Calculations on LaF₂I (space group R3̄m) (+3% biaxial strain in the (0001) plane) with r2SCAN+D3(BJ) yield an a of 4.334 Å, a unit cell dimension c of 34.02 Å, a density of 5.470 g/cm3, a ⟨d_NN⟩ of 2.644 Å, a shortest La–X distance (X in the first shell) of 2.368 Å and a distance from lanthanum to the furthest atom in its first coordination sphere of 2.731 Å.

With DFT (r2SCAN), we obtain for Ti2NbNi3Cu3Al3 (space group Imm2) (at 15 GPa) an a of 4.086 Å, a unit-cell parameter b of 12.26 Å, a unit cell dimension c of 5.822 Å, a density of 7.244 g/cm3, a ⟨d_NN⟩ of 2.476 Å and a shortest Ti–X distance (X in the first shell) of 2.474 Å.